Calculated properties

compound  space group  system  functional  isotropic ¹⁷O hyperfine coupling a [MHz]  axial ¹⁷O hyperfine coupling b (A∥ = a + 2b) [MHz]  net spin on the atom (in its Voronoi cell) [electrons]
HfSiO4  I41/amd  Fe on Hf's site, charge -2, spin 2, about D2d symmetry, nucleus: O with 1 Si at 1.60 Å, 1 Hf at 2.15 Å and 1 Fe at 2.16 Å, 2.16 Å from the atom with the most spin, mean of 4 alike  DD-PBE0 on HSE06 geometries  -10.8  -1.48  0.024